Simulation summary

crystal  space group  case  theory  result
FrCs3Br4  Cmmm  -2.25% biaxial strain in the (010) plane  r2SCAN  longest distance from Fr to its first shell of neighbours 3.729 Å; strain normal to the (010) plane 0.558 %
FrK4Br5  Immm, No. 71  +2.4% axial strain in the [010] direction  r2SCAN  longest distance from Fr to its first shell of neighbours 3.629 Å; mean transverse strain -0.260 %